Crystal	Symmetry	Theory	Volume [Å3/atom]
CuGe	P213	GGA-PBEsol	15